[rVV10] CuGaSb [I4mm]: lowest optical phonon at the zone centre (negative if imaginary) = -26.68 cm⁻¹
[r2SCAN] Y2CuZn4Ga3 [P-4m2]: volume = 17.6 Å³/atom
[BEEF-vdW] C34H44 [P-1], external pressure of 1.5 GPa: calculated smallest direct gap = 1.500 eV
[r2SCAN] Pt2Ni3Pb4 [P3m1], external pressure of 3 GPa: density of states within about 0.2 eV of the Fermi level = 0.485 states/eV per atom
[PBEsol] Ba2IrCuO6 [Fm-3m]: formation energy = -1.61 eV/atom
[PET-OMat-S (machine-learned potential)] Sr2AgSb [Fm-3m]: formation energy = -0.71 eV/atom
[PBEsol] Ca2NiGe2 [C2/m]: calculated band gap = 0.00 eV
[r2SCAN] CdBe2S3 [Cc], keeping the MgBe2S3 lattice: median energy of the optical transitions = 7.340 eV
[PET-OMAD-S (machine-learned potential)] Na2GaH5 [P4/mmm]: volume = 12.0 Å³/atom
[PBEsol] MgHgCdS3 [P3m1], on the lattice of MgHgZnS3: hole mass (harmonic mean over directions) = 0.290 m_e
[MEAM (force field)] L12 TiPd3, biaxially strained by +1.2% in the (111) plane (remark: without LO-TO splitting): highest zone-center phonon frequency = 263 cm-1
[r2SCAN+rVV10] C2Cl4N3P [Cmcm], -1% [001] uniaxial strain: volume = 18.8 Å³/atom